Simulation summary

orthorhombic BaMg2O3 (Immm), at 4 GPa / r2SCAN / volume 12.8 Å³ per atom
tetragonal LaNb2Ru3 (P4/mmm) / HSE06 / volume 17.8 Å³ per atom
CaMg2Se3 (Immm) / r2SCAN / volume 22.4 Å³ per atom
Ni3Ag3Sn2 (P-6m2) / AM05 / volume 15.2 Å³ per atom